DFT results

The band of the O-H stretch of hydrogen-bonded OH bonded to Si (the 3rd highest in wavenumber of 3 such; one mode per cell) at the reacting site after the step O-H* + Si(nPr)(OMe)3 → O-Si(OMe)3* + C3H8 on SiO₂(101) (α-cristobalite, 4.9 single silanols/nm²) (simulation cell of 1.6 nm²) was studied in PBEsol (remark: the product may have lower forms), where its average length of the stretching bonds equals 1.003 Å.

Within rev-vdW-DF2, the band of the antisymmetric N-H stretch of weakly hydrogen-bonded NH2 bonded to Hf and Si (one mode per cell) at the reacting site after the step N-H* + HfBr4 → N-HfBr3* + HBr on β-Si₃N₄(0001) covered with NH₂ (6.0 nm⁻²) and NH (6.0 nm⁻²) (simulation cell of 1.5 nm²) (remark: the product may have lower forms) is found to have an average length of the stretching bonds of 1.025 Å.